Calculated properties

Formula  Space group  Case  Method  Remark  Result
ScF3(100) surface at a six-coordinate site  -  reaction Sc* + 3 F* + 2 PMe3(g) → Sc vacancy + ScF3(PMe3)2(g) at a top Sc atom (originally bonded to 6 F), 1.62 nm² surface cell  HSE06-D3(BJ)//r²SCAN+rVV10  not checked against measurements; includes a rearrangement of the surface; the vacancy's form may be peculiar to r2SCAN+rVV10  ΔE_rxn per atom removed (overall reaction) 2.84 eV
α-cristobalite SiO2(101) with a single-silanol density of 4.9 nm⁻²  -  band of the Si-O stretch of O bonded to Hf and Si (one mode per cell) at the reacting site after the step O-H* + HfCp2Me2 → O-Hf(C5H5)2Me* + CH4, cell area 1.6 nm²  r²SCAN+rVV10  such values missed their lab check in r2SCAN+rVV10; the product may have lower forms  harmonic wavenumber 1045 cm-1; harmonic wavenumber ν̃ of the deuterated analogue (D instead of H) 1041 cm-1
HfZrO4 (hafnium zirconium oxide)  Pc  S(O) defect, O site, 2 Hf + 1 Zr neighbours at a mean 2.11 Å, net moment 0 μB at charge +4 and 1 μB at charge +3, metastable form at charge +4  HISS  it has rearranged away from the named sites; one charge is never the lowest (negative U); such values missed their lab check  Franck–Condon relaxation energy in charge state +4 after a vertical transition from charge state +3 2.48 eV; Huang–Rhys S of the final charge state +4 after a vertical transition at the geometry of charge state +3 48; effective phonon energy ħΩ in charge state +4, along the +4/+3 configuration coordinate 49 meV; Franck–Condon relaxation energy in charge state +3 after a vertical transition from charge state +4 1.90 eV; Huang–Rhys S of the final charge state +3 after a vertical transition at the geometry of charge state +4 55; effective phonon energy ħΩ in charge state +3, along the +4/+3 configuration coordinate 31 meV
I loss from adsorbed AlI3 to give AlI2* and I* on the Al/Ir termination of IrAl(110) after preadsorption of 7.8 Cl atoms nm⁻²  -  surface cell area 1.02 nm²  RPBE//rev-vdW-DF2  the layer rearranges into a higher form than its reference, and a lower one may exist; the barrier may be too high, as the path starts above the reactants' lowest state; the saddle is mainly another motion than the bond's breaking; the reactant is unbound in this method, so this means little  barrier height from the adsorbed reactant to the transition state 0.56 eV